{"compound": "tetragonal AgZnIn", "space_group": "No. 129", "method": "r²SCAN", "real part of the dielectric function at 633 nm": -33, "imaginary permittivity ε″ at 633 nm": 31}
{"compound": "Sr2Pd4Zn3Al", "space_group": "P-4m2", "method": "r²SCAN", "real part of the dielectric function at 633 nm": -12, "imaginary permittivity ε″ at 633 nm": 13}
{"compound": "cubic CaSc3Fe", "space_group": "No. 221", "method": "r²SCAN", "real part of the dielectric function at 633 nm": -1.0, "imaginary permittivity ε″ at 633 nm": 21}
{"compound": "cubic Pd7Sn", "space_group": "No. 225", "method": "r²SCAN", "real part of the dielectric function at 633 nm": -12, "imaginary permittivity ε″ at 633 nm": 20}